Computed values

Within DFT-r2SCAN, Ca on Hf's site next to interstitial Cu in monoclinic HfO2 (P21/c) (charge -3) is found to have a QTAIM charge of a single Hf atom 4.0 Å away from the defect centre of 2.56 e and a QTAIM charge of a single O atom 4.1 Å away from the defect centre of -1.36 e.